DFT results

When the reaction N-H* + MoO2Cl2 → N-MoO2Cl* + HCl at a full inhibitor layer of benzotriazole (bound by benzotriazole + NH2* → C6H4N3* + NH3; 3.4 per nm²), less one molecule per cell, on non-crystalline Si3N4 with 4.3 surface NH2 and 4.3 surface NH per square nanometer (cell footprint 1.16 nm²) is calculated with r2SCAN+rVV10 (remark: one patch of a glass that a learned potential made; the slab has a lower form), the q_Bader of the reacting N atom at the transition state is -1.68 e, the q_Bader of the reacting H atom at the transition state is 0.35 e, the q_Bader of the reacting Mo atom at the transition state is 2.48 e and the q_Bader of the reacting Cl atom at the transition state is -0.39 e.